DFT-PBE gives neutral antisite tellurium on the cadmium sublattice in tetragonal MgCd₂STe₂ in I4̄m2 (pure-element reservoirs, 30-atom supercell) a ΔE_f of 2.56 eV. DFT-PBE predicts that the neutral gold vacancy (site 3 of 4) in monoclinic Au-Cu compound Au₇Cu in C2/m (Au-rich limit, 24-atom supercell) has a ΔE_f of 0.62 eV.